Task: estimate the r2SCAN with independent particles and HSE06's gap result for Na2CuAs (Cmcm).
Answer: photovoltaic efficiency limit for an absorber thickness of 100 nm 21.6 %

Task: estimate the r2SCAN with independent particles and HSE06's gap result for SnGeSe₂ (Cm, no. 8).
Answer: photovoltaic efficiency limit for an absorber thickness of 100 nm 5.3 %

Q: What does r2SCAN with independent particles and HSE06's gap give for V₂Pd₃S₈ (Pbam, no. 55)?
A: The photovoltaic efficiency limit for an absorber thickness of 100 nm is 26.5 %.

Task: estimate the an independent-particle absorption spectrum (r2SCAN+rVV10, shifted to HSE06's gap) result for BaNaP (P4/nmm, no. 129).
Answer: photovoltaic efficiency limit for an absorber thickness of 100 nm 18.4 %, birefringence value (Δn) at λ = 589 nm 0.289, index of refraction at 589 nm 2.94 and theoretical absorption onset offset E_onset − Eg 0.11 eV

Task: estimate the an independent-particle absorption spectrum (r2SCAN+rVV10, shifted to HSE06's gap) result for AsTeI (P3̄m1, no. 164).
Answer: photovoltaic efficiency limit for an absorber thickness of 100 nm 24.8 %, birefringence value (Δn) at λ = 589 nm 0.759, index of refraction at 589 nm 4.93 and theoretical absorption onset offset E_onset − Eg 0.18 eV

Task: estimate the an independent-particle absorption spectrum (r2SCAN+rVV10, shifted to HSE06's gap) result for NbBa₃As₃Se (Pnma, no. 62).
Answer: photovoltaic efficiency limit for an absorber thickness of 100 nm 19.8 %, birefringence value (Δn) at λ = 589 nm 0.597, index of refraction at 589 nm 4.13 and theoretical absorption onset offset E_onset − Eg 0.26 eV

Task: estimate the r2SCAN with independent particles and HSE06's gap result for Ge₂TeSe (Cm, no. 8).
Answer: photovoltaic efficiency limit for an absorber thickness of 100 nm 24.0 %

Q: What does an independent-particle absorption spectrum (r2SCAN+rVV10, shifted to HSE06's gap) give for LiAlSn2As4 (I-4)?
A: The photovoltaic efficiency limit for an absorber thickness of 100 nm is 20.5 %, the birefringence value (Δn) at λ = 589 nm is 0.065, the index of refraction at 589 nm is 3.90 and the theoretical absorption onset offset E_onset − Eg is 0.06 eV.

Task: estimate the r2SCAN with independent particles and HSE06's gap result for LiNaAs₂ (P2₁/c, no. 14).
Answer: photovoltaic efficiency limit for an absorber thickness of 100 nm 17.7 %